Compound	Space group	System	Functional	Remark	Result
Li4CaAsP	P2/m, no. 10	-	optB88-vdW	doubtful: it includes the strain energy of another functional's geometry	mixing energy relative to CaLi4P2 and CaLi4As2 in the R-3m structure 2.718 meV per atom
ordered Mg0.5Zn0.5Hf0.5Zr0.5	P4mm, no. 99	(1 1 0) face, 6.5 Å film	BLYP	-	vacuum work function 2.6 eV
SnBr2 (tin(II) bromide)	P6_3/m, no. 176	(10-10) face, 14.3 Å film	HSE12s	-	IP 6.8 eV
FePO4 (iron phosphate)	C222_1, no. 20	Al-on-Fe substitution, 1 in 4	r2SCAN meta-GGA	not the ground state	calculated largest energy gap near the Fermi level 2.392 eV; calculated energy of the lowest unoccupied state relative to the highest occupied state 2.392 eV
Al5Ag3	P2/m, no. 10	neutral Al interstitial, 32-atom cell	r2SCAN meta-GGA	-	density of electronic states g(E) within roughly 0.4 eV on either side of the Fermi level 0.275 states/eV per atom
CuPd3Pt2	P4/mmm, no. 123	(1 1 0) face, 7.8 Å film	optB88-vdW	doubtful: it includes the strain energy of another functional's geometry	specific surface energy 1.9 J m-2
Hf5NbIn2	I4/mmm	(100) surface, 6.5 Å film	GGA-PBEsol	-	density of electronic states g(E) within roughly 0.2 eV on either side of the Fermi level 1.125 states/eV per atom
Cu2AgAu	P4/mmm, no. 123	neutral Cu-site vacancy, 32-atom cell	vdW-DF-cx	-	density of electronic states g(E) within roughly 0.4 eV on either side of the Fermi level 0.272 states/eV per atom
Ta3NbW4	Pmmm	Cr substituting for Nb, 1 in 4	r2SCAN meta-GGA	-	density of electronic states g(E) within roughly 0.4 eV on either side of the Fermi level 0.693 states/eV per atom
Cd6S2Se3Te	P3m1, no. 156	-	r2SCAN meta-GGA	-	calculated largest energy gap near the Fermi level 0.299 eV; calculated energy of the lowest unoccupied state relative to the highest occupied state 0.299 eV
PbNiNa2O4	P2/m, no. 10	F-on-O substitution (next to 3 Na, 2 Ni and 1 Pb), 12.5% F	HSE06 hybrid DFT	-	calculated energy of the lowest unoccupied state relative to the highest occupied state 0.000 eV; M_tot per cell 4.924 μB; highest spin moment of any atom 1.715 μB
ordered Fe5Ga0.5Al2.5	C2, no. 5	neutral Fe on the Al site (next to 10 Fe), 32-atom cell, from the pure elements	r2SCAN meta-GGA	doubtful: the cells may differ in a second way, such as a distortion that only some of them made, so their differences needn't come from the stated change	formation energy 0.6 eV
AlGa5P2Sb4	P3m1, no. 156	Cd-on-Al substitution, 1 in 4	PET-OMat-S+D3(BJ) (machine-learned potential)	-	substitution energy E_sub 0.7 eV
Fe2BaC2	I4/mmm, no. 139	neutral Ba-site vacancy, 25-atom cell	r2SCAN meta-GGA	-	density of electronic states g(E) within roughly 0.4 eV on either side of the Fermi level 0.673 states/eV per atom
Ni2Sc2Se7	Fd-3m, no. 227	-	vdW-DF	doubtful: it includes the strain energy of another functional's geometry	ΔE_f -0.8 eV per atom
W4VSi3	I4/mcm, no. 140	(1 0 1) face, 8.6 Å film	r2SCAN meta-GGA	-	density of electronic states g(E) within roughly 0.2 eV on either side of the Fermi level 0.671 states/eV per atom